When the etch step (*O)Si(OH)3 + H2O(g) + H2O(g) → *OH + H2O(g) + Si(OH)4(g) (H2O breaking the last Si-O back bond, with a second H2O as the proton's relay; once the site has reacted with 1 H2O) on geminal-silanol-terminated α-quartz SiO2(0001) (9.7 OH nm⁻²) (supercell cross-section 1.44 nm²) is calculated with RPBE//r2SCAN+rVV10 (remark: r2SCAN+rVV10 missed its lab check on barriers; a higher saddle may lie on the way), the activation barrier (from the adsorbed state) is 2.77 eV, the transition-state energy (relative to the separated reactants) is 2.30 eV and the reverse barrier (from the adsorbed products) is 2.79 eV.
We ran r2SCAN+rVV10 on the reaction AsH2* + H* → AsH* + H2(g) (elimination from an adsorbed fragment; the group's H leaves with the other site's H) at two bonded surface atoms (Si-AsH2 and Si-H) on otherwise H-covered Si(110) (1.25 nm² cell) (remark: not checked against measurements; a spin crossing wasn't calculated) and found that its activation barrier is 2.06 eV and its overall barrier (largest rise from any state to a later one, desorption included) is 2.06 eV.